Computed values

formula  symmetry  system  functional  minimum K–Sb interatomic distance in charge state 0 [Å]  off-centre displacement of the K atom at charge 0 [Å]  minimum K–Sb interatomic distance in charge state -1 [Å]  off-centre displacement of the K atom at charge -1 [Å]  minimum K–Sb interatomic distance in charge state -2 [Å]  off-centre displacement of the K atom at charge -2 [Å]
zinc-blende GaSb  F-43m  potassium-on-gallium substitution (K_Ga)  r2SCAN+rVV10  3.04  1.53  3.00  1.51  2.98  1.42